Calculated properties

formula & space group & observed & method & result \\
\hline
YInS$_2$ & #166 & - & r2SCAN+rVV10 & conduction-band density of states effective mass 2.29 m_e; effective electron mass m$_n$* in the direction of lowest mass 0.73 m_e; maximum directional electron effective mass 1.19 m_e; interband spacing to the next-higher band at the electron band edge 0.16 eV; hole density-of-states effective mass 0.37 m_e; m$_h$* along the lightest direction 0.17 m_e \\
gold monochloride & #141 & - & r2SCAN & conduction-band density of states effective mass 0.24 m_e; effective electron mass m$_n$* in the direction of lowest mass 0.23 m_e; maximum directional electron effective mass 0.27 m_e; interband spacing to the next-higher band at the electron band edge 0.13 eV; hole density-of-states effective mass 0.91 m_e; m$_h$* along the lightest direction 0.25 m_e \\
Sr2ScIn3O8 & Pmn21 & - & r2SCAN & conduction-band density of states effective mass 0.35 m_e; effective electron mass m$_n$* in the direction of lowest mass 0.33 m_e; maximum directional electron effective mass 0.39 m_e; interband spacing to the next-higher band at the electron band edge 1.31 eV; hole density-of-states effective mass 9.39 m_e; m$_h$* along the lightest direction 3.55 m_e \\
Sn2SI2 & R-3m & - & r2SCAN & conduction-band density of states effective mass 0.29 m_e; effective electron mass m$_n$* in the direction of lowest mass 0.27 m_e; maximum directional electron effective mass 0.44 m_e; interband spacing to the next-higher band at the electron band edge 0.79 eV; hole density-of-states effective mass 0.24 m_e; m$_h$* along the lightest direction 0.22 m_e \\
Ba$_2$ZrS$_4$ & #139 & - & r2SCAN & conduction-band density of states effective mass 0.97 m_e; effective electron mass m$_n$* in the direction of lowest mass 0.20 m_e; interband spacing to the next-higher band at the electron band edge 1.01 eV; hole density-of-states effective mass 2.17 m_e; m$_h$* along the lightest direction 0.57 m_e; highest hole effective mass in any crystal direction 1.71 m_e \\
CuMg$_2$I$_5$ & #63 & - & r2SCAN+rVV10 & conduction-band density of states effective mass 1.24 m_e; effective electron mass m$_n$* in the direction of lowest mass 0.52 m_e; maximum directional electron effective mass 0.76 m_e; interband spacing to the next-higher band at the electron band edge 0.35 eV; hole density-of-states effective mass 5.02 m_e; m$_h$* along the lightest direction 0.55 m_e \\
dolomite-type MgCd(CO$_3$)$_2$ & - & - & r2SCAN & conduction-band density of states effective mass 1.35 m_e; effective electron mass m$_n$* in the direction of lowest mass 0.64 m_e; maximum directional electron effective mass 6.24 m_e; interband spacing to the next-higher band at the electron band edge 1.55 eV; hole density-of-states effective mass 14.63 m_e; m$_h$* along the lightest direction 2.47 m_e \\
LuInGa$_2$O$_6$ & #8 & - & r2SCAN & conduction-band density of states effective mass 0.30 m_e; effective electron mass m$_n$* in the direction of lowest mass 0.29 m_e; maximum directional electron effective mass 0.32 m_e; interband spacing to the next-higher band at the electron band edge 3.18 eV; hole density-of-states effective mass 3.54 m_e; m$_h$* along the lightest direction 1.25 m_e \\
Zn$_2$HfTiN$_4$ & #82 & - & r2SCAN & conduction-band density of states effective mass 0.78 m_e; effective electron mass m$_n$* in the direction of lowest mass 0.65 m_e; maximum directional electron effective mass 1.18 m_e; interband spacing to the next-higher band at the electron band edge 0.89 eV; hole density-of-states effective mass 3.28 m_e; m$_h$* along the lightest direction 1.21 m_e \\
cadmium(II) sulfide & #223 & CdS (P63mc): hole mass 0.8 m_e (300 K); CdS (wurtzite, P63mc): electron mass 0.208 m_e & r2SCAN & conduction-band density of states effective mass 0.20 m_e; effective electron mass m$_n$* in the direction of lowest mass 0.21 m_e; maximum directional electron effective mass 0.21 m_e; interband spacing to the next-higher band at the electron band edge 2.06 eV; hole density-of-states effective mass 2.81 m_e; m$_h$* along the lightest direction 0.78 m_e \\
Zr2Pd2InSb & I-42d & - & r2SCAN & conduction-band density of states effective mass 1.43 m_e; effective electron mass m$_n$* in the direction of lowest mass 0.59 m_e; maximum directional electron effective mass 0.64 m_e; interband spacing to the next-higher band at the electron band edge 0.80 eV; hole density-of-states effective mass 3.13 m_e; m$_h$* along the lightest direction 0.96 m_e \\
Cu$_2$MoSe$_4$ & #121 & - & r2SCAN+rVV10 & conduction-band density of states effective mass 2.084 m_e; effective electron mass m$_n$* in the direction of lowest mass 1.253 m_e; maximum directional electron effective mass 4.416 m_e; interband spacing to the next-higher band at the electron band edge 0.04 eV; hole density-of-states effective mass 1.51 m_e; m$_h$* along the lightest direction 0.849 m_e \\
lead carbodiimide & #11 & - & r2SCAN+rVV10 & conduction-band density of states effective mass 0.46 m_e; effective electron mass m$_n$* in the direction of lowest mass 0.25 m_e; maximum directional electron effective mass 0.70 m_e; interband spacing to the next-higher band at the electron band edge 2.07 eV; hole density-of-states effective mass 1.48 m_e; m$_h$* along the lightest direction 0.31 m_e \\
P-copper tungsten sulfide & - & - & r2SCAN+D4 & conduction-band density of states effective mass 1.78 m_e; smallest splitting between the lowest and next conduction bands near the conduction band minimum 0.46 eV; effective electron mass m$_n$* in the direction of lowest mass 0.81 m_e; maximum directional electron effective mass 1.36 m_e; interband spacing to the next-higher band at the electron band edge 0.69 eV; hole density-of-states effective mass 2.39 m_e \\
molybdic oxide & #107 & - & r2SCAN+D4 & conduction-band density of states effective mass 1.29 m_e; smallest splitting between the lowest and next conduction bands near the conduction band minimum 3.73 eV; effective electron mass m$_n$* in the direction of lowest mass 0.18 m_e; interband spacing to the next-higher band at the electron band edge 4.02 eV; hole density-of-states effective mass 4.46 m_e; closest approach in energy of the top valence band to the next lower band around the VBM 1.32 eV \\
Sb2(AsO4)(PO4) & P-1 & - & r2SCAN & conduction-band density of states effective mass 2.46 m_e; effective electron mass m$_n$* in the direction of lowest mass 0.98 m_e; maximum directional electron effective mass 4.94 m_e; interband spacing to the next-higher band at the electron band edge 0.20 eV; hole density-of-states effective mass 1.91 m_e; m$_h$* along the lightest direction 0.69 m_e \\
NbSe$_2$IBr & #8 & - & r2SCAN+rVV10 & conduction-band density of states effective mass 3.61 m_e; effective electron mass m$_n$* in the direction of lowest mass 0.66 m_e; maximum directional electron effective mass 3.39 m_e; interband spacing to the next-higher band at the electron band edge 0.71 eV; hole density-of-states effective mass 2.92 m_e; m$_h$* along the lightest direction 1.26 m_e \\
BeGa$_2$O$_4$ & #164 & - & r2SCAN & conduction-band density of states effective mass 0.36 m_e; effective electron mass m$_n$* in the direction of lowest mass 0.32 m_e; maximum directional electron effective mass 0.48 m_e; interband spacing to the next-higher band at the electron band edge 3.20 eV; hole density-of-states effective mass 1.24 m_e; m$_h$* along the lightest direction 1.14 m_e \\
WMoTe$_4$ & #187 & - & r2SCAN & conduction-band density of states effective mass 1.65 m_e; effective electron mass m$_n$* in the direction of lowest mass 0.50 m_e; maximum directional electron effective mass 0.51 m_e; interband spacing to the next-higher band at the electron band edge 0.74 eV; hole density-of-states effective mass 1.23 m_e; m$_h$* along the lightest direction 0.61 m_e \\
MgZnSi$_2$O$_6$ orthopyroxene & - & - & r2SCAN & conduction-band density of states effective mass 0.47 m_e; effective electron mass m$_n$* in the direction of lowest mass 0.44 m_e; maximum directional electron effective mass 0.50 m_e; interband spacing to the next-higher band at the electron band edge 0.77 eV; hole density-of-states effective mass 6.92 m_e; m$_h$* along the lightest direction 5.93 m_e \\
AlSiCN & #156 & - & r2SCAN+D4 & conduction-band density of states effective mass 1.02 m_e; smallest splitting between the lowest and next conduction bands near the conduction band minimum 0.83 eV; effective electron mass m$_n$* in the direction of lowest mass 0.42 m_e; maximum directional electron effective mass 0.48 m_e; interband spacing to the next-higher band at the electron band edge 4.77 eV; hole density-of-states effective mass 2.23 m_e \\
rubidium dichloroiodate & #14 & - & r2SCAN+rVV10 & conduction-band density of states effective mass 2.92 m_e; effective electron mass m$_n$* in the direction of lowest mass 1.01 m_e; maximum directional electron effective mass 5.76 m_e; interband spacing to the next-higher band at the electron band edge 0.32 eV; hole density-of-states effective mass 2.80 m_e; m$_h$* along the lightest direction 1.46 m_e \\
cesium tin triiodide & #47 & - & r2SCAN & conduction-band density of states effective mass 1.297 m_e; effective electron mass m$_n$* in the direction of lowest mass 0.062 m_e; maximum directional electron effective mass 14.54 m_e; interband spacing to the next-higher band at the electron band edge 0.88 eV; hole density-of-states effective mass 0.688 m_e; m$_h$* along the lightest direction 0.125 m_e \\
NaMnSb & #129 & - & r2SCAN & conduction-band density of states effective mass 2.29 m_e; effective electron mass m$_n$* in the direction of lowest mass 1.15 m_e; maximum directional electron effective mass 1.20 m_e; interband spacing to the next-higher band at the electron band edge 0.00 eV; hole density-of-states effective mass 2.35 m_e; m$_h$* along the lightest direction 0.44 m_e \\
Sr$_5$Mg$_6$Hg$_4$P$_{10}$ & #12 & - & r2SCAN & conduction-band density of states effective mass 1.20 m_e; effective electron mass m$_n$* in the direction of lowest mass 0.20 m_e; maximum directional electron effective mass 2.02 m_e; interband spacing to the next-higher band at the electron band edge 0.08 eV; hole density-of-states effective mass 0.66 m_e; m$_h$* along the lightest direction 0.29 m_e \\
PbFCl-type bismuthyl bromide & - & - & r2SCAN+D4 & conduction-band density of states effective mass 0.49 m_e; smallest splitting between the lowest and next conduction bands near the conduction band minimum 0.43 eV; effective electron mass m$_n$* in the direction of lowest mass 0.26 m_e; maximum directional electron effective mass 1.68 m_e; interband spacing to the next-higher band at the electron band edge 0.44 eV; hole density-of-states effective mass 3.48 m_e \\
MgAl$_2$Ge$_2$O$_8$ & #64 & - & r2SCAN & conduction-band density of states effective mass 0.38 m_e; effective electron mass m$_n$* in the direction of lowest mass 0.34 m_e; maximum directional electron effective mass 0.42 m_e; interband spacing to the next-higher band at the electron band edge 2.45 eV; hole density-of-states effective mass 6.50 m_e; m$_h$* along the lightest direction 0.90 m_e \\
Ba$_2$Sn & #62 & - & r2SCAN+rVV10 & conduction-band density of states effective mass 0.34 m_e; effective electron mass m$_n$* in the direction of lowest mass 0.17 m_e; maximum directional electron effective mass 0.69 m_e; interband spacing to the next-higher band at the electron band edge 0.60 eV; hole density-of-states effective mass 0.58 m_e; m$_h$* along the lightest direction 0.17 m_e \\
MoRe$_2$Se$_4$ & #2 & - & r2SCAN+rVV10 & conduction-band density of states effective mass 3.82 m_e; effective electron mass m$_n$* in the direction of lowest mass 0.96 m_e; maximum directional electron effective mass 3.29 m_e; interband spacing to the next-higher band at the electron band edge 0.51 eV; hole density-of-states effective mass 2.51 m_e; m$_h$* along the lightest direction 1.01 m_e \\
anti-PbCl2-type caesium selenide & - & - & r2SCAN+rVV10 & conduction-band density of states effective mass 0.30 m_e; effective electron mass m$_n$* in the direction of lowest mass 0.30 m_e; maximum directional electron effective mass 0.33 m_e; interband spacing to the next-higher band at the electron band edge 0.39 eV; hole density-of-states effective mass 3.85 m_e; m$_h$* along the lightest direction 1.82 m_e \\
FeAuSe$_2$ & #122 & - & r2SCAN & conduction-band density of states effective mass 1.80 m_e; effective electron mass m$_n$* in the direction of lowest mass 0.95 m_e; maximum directional electron effective mass 5.37 m_e; interband spacing to the next-higher band at the electron band edge 0.64 eV; hole density-of-states effective mass 1.66 m_e; m$_h$* along the lightest direction 0.61 m_e \\
anatase titania & #141 & electron mass 1 m_e (anatase, approximate), hole mass 0.8 m_e (anatase, 298 K) & r2SCAN & conduction-band density of states effective mass 0.94 m_e; effective electron mass m$_n$* in the direction of lowest mass 0.46 m_e; maximum directional electron effective mass 4.28 m_e; interband spacing to the next-higher band at the electron band edge 0.71 eV; hole density-of-states effective mass 4.22 m_e; m$_h$* along the lightest direction 1.23 m_e \\